Computed values

crystal; method; remark; thermochemical threshold energy at 0 K [eV]
the gas-phase dissociative ionization e⁻ + GaH2(AsH3) → GaH2⁺ + AsH3 + 2 e⁻; ωB97M-V//ωB97X-D3(BJ); not checked against measurements; 7.24